Ru(0001) slab with an ordered (2×2) overlayer of O adatoms in threefold hcp positions (¼ monolayer), surface Ru atom (bonded to 9 Ru, and to Cl of the adsorbate; 1.2 Å below the adsorbate-free surface's top heavy atom; one of 4 alike) beside reacted MoCl5 (split into Cl4Mo (on Ru) and Cl (on Ru)), coverage 0.99 × 10¹⁴ cm⁻²
functional: r2SCAN ΔSCF on r2SCAN+rVV10 geometries
remark: its lab check passed, but had no case like this; other products may be lower
core-level Ru 3d5/2 binding energy (from the Fermi level, calibrated to one measured line): 279.58 eV
core-level Ru 3d5/2 binding-energy shift (relative to the substrate's own line): -0.42 eV
initial-state part of the Ru 3d5/2 shift (relative to the substrate's own line): -0.35 eV
final-state (screening) part of the Ru 3d5/2 shift (relative to the substrate's own line): -0.07 eV